1. Ra2CeNbO6 (space group C2/m): r2SCAN+U abs(m$_{spin}$) on Ce (SOC) 0.92 Bohr magnetons, total spin magnetic moment with spin-orbit coupling 0.99 μB per formula unit
2. monoclinic Ba$_3$Cu$_2$Si$_4$ (space group #12): r2SCAN ε$_1$ at 633 nm 3.4, imaginary part of the relative permittivity at 633 nm 7.2
3. monoclinic MoPd$_6$Pt$_2$ (space group #12): r2SCAN perceptual lightness L* 89, CIELAB a* 0.00, yellowness (b*) 1, chroma in the CIE L*a*b* colour space 1
4. hexagonal Nd$_4$FeOS$_6$ (space group #186): r2SCAN distance between the nearest neodymium and oxygen atoms 2.32 Å, distance between the nearest iron and sulfur atoms 2.46 Å, distance between the nearest neodymium and sulfur atoms 2.77 Å
5. Ba3SbBO3 (space group P63/mmc): r2SCAN+rVV10 average Bader volume of Ba 27.3 Å3, average Bader volume of Sb 61.6 Å3, average Bader volume of B 1.9 Å3, average Bader volume of O 16.6 Å3
6. LaTaN3 (space group Cm): HSE06 computed direct gap E$_g$^dir 2.39 eV, computed band gap including spin-orbit coupling 2.33 eV, computed direct band gap with SOC 2.38 eV
7. orthorhombic ordered Zr$_{0.5}$Ti$_{0.5}$Rh (space group #63): r2SCAN elastic tensor component C$_{11}$ 217 GPa, elastic tensor component C$_{12}$ 137 GPa, elastic tensor component C$_{13}$ 171 GPa, elastic tensor component C$_{22}$ 258 GPa, elastic tensor component C$_{23}$ 159 GPa, elastic tensor component C$_{33}$ 265 GPa
8. triclinic C$_{17}$H$_{14}$CuN$_5$S (space group #2): r2SCAN+rVV10 modulus of elasticity in shear 5.2 GPa, elastic modulus 14.0 GPa, Poisson's ratio 0.34, crystal density 1.62 g/cm³, bulk modulus (K) 12.7 GPa, elastic anisotropy (universal index) 3.9